{"formula": "Ge4S5", "sg": "Cmcm", "xc": "hybrid DFT (HSE06)", "computed bandgap energy [eV]": 1.8}
{"formula": "beta-Ge3N4", "sg": "P63/m", "xc": "hybrid DFT (HSE06)", "computed bandgap energy [eV]": 3.7}
{"formula": "Mg4B6O13", "sg": "I-43m, no. 217", "case": "(110) face", "xc": "DFT (r2SCAN)", "surface energy σ [J/m^2]": 1.4}
{"formula": "dehydroxylated pyrophyllite (Al2Si4O11)", "sg": "P-1, no. 2", "xc": "r2SCAN+D4", "a-axis lattice thermal conductivity at 300 K (r2SCAN, phonon BTE) [W/(m K)]": 10.68, "κ_ph(300 K) parallel to b from the Peierls–Boltzmann equation at the r²SCAN level [W/(m K)]": 10.71, "lattice thermal conductivity κ_L in the c direction at 300 K from the phonon BTE with the r2SCAN functional [W/(m K)]": 1.76, "4-phonon to total scattering rate ratio for heat-carrying modes (phonon BTE, r2SCAN, 300 K) [%]": 22.6, "cutoff MFP giving half of the total lattice thermal conductivity at 300 K by the BTE with the r2SCAN meta-GGA [nm]": 9.4, "κ_L (avg., isotopically pure, 300 K, r2SCAN-BTE) [W/(m K)]": 8.04}
{"formula": "CsAlSi7P2", "sg": "P21/m", "xc": "hybrid DFT (HSE06)", "V/N [A^3/atom]": 22}
{"formula": "NaCaTiTaO6", "sg": "Pc, no. 7", "xc": "hybrid DFT (HSE06)", "computed bandgap energy [eV]": 4.1}
{"formula": "PtZn4 intermetallic", "sg": "Cmcm, no. 63", "case": "(131) face", "xc": "DFT (r2SCAN)", "surface energy σ [J/m^2]": 1.1}
{"formula": "Rh3Zn2Al intermetallic", "sg": "Cmmm, no. 65", "case": "spin-orbit: if heavy", "xc": "phonons alone in r2SCAN, at 300 K", "ρ_ph(300 K) from r2SCAN with any SOC correction [uOhm cm]": 4.06, "electron λ_mfp (300 K, r2SCAN, any SOC correction applied) [nm]": 26.1}